First-principles data

## Ba2Sc2(B2O5)(BO3)2 (C2/c), (101) surface, ending in half a plane of ScO2 over BO, from the bulk band edges
r²SCAN results
EA: 2.2 eV

## KF·2H2O (Pmc21), (100) surface, ending in 0.5 F (out of FH2O) over H, from the bulk band edges
HSE results
EA: 1.0 eV

## AgPS (Pnma), (011) slab, terminated by Ag over P, from the bulk band edges
HSE results
EA: 4.6 eV

## CH3CoNa3O7P2 (P21/m), (100) slab, terminated by O (out of PO) over 2 H, C, P (out of PO) and Na, from the bulk band edges
HSE results
EA: 1.6 eV

## KHTeOF4 (P21), (001) slab, terminated by O over HF, from the bulk band edges
HSE results
EA: 1.6 eV

## Cr4GeS8 (F-43m), (111) surface, ending in Ge over 4 S, from the bulk band edges
HSE results
EA: 6.2 eV

## ZnCu2SiSe2S2 (Fmm2), (010) slab, terminated by a half-occupied layer of Cu over Se, from the bulk band edges
r²SCAN results
EA: 4.2 eV

## Ta2Sr3O8 (C2/c), (001) slab, terminated by a half-occupied layer of Sr over O, from the bulk band edges
r²SCAN results
EA: 0.9 eV

## Mg3CaSiN4 (I41/a), (110) slab, terminated by Ca over Ca and N, from the bulk band edges
r²SCAN results
EA: 0.5 eV

## FeB2 (Pnma), (110) slab, terminated by B over FeB, from the bulk band edges
HSE results
EA: 3.9 eV

## BaGe2P2 (P42mc), (001) slab, terminated by a half-occupied layer of Ba over Ba and 2 Ge, from the bulk band edges
HSE results
EA: 1.4 eV

## MoHfO4 (C2/m), (010) slab, terminated by O over HfMoO2, from the bulk band edges
r2SCAN+U results
EA: 5.0 eV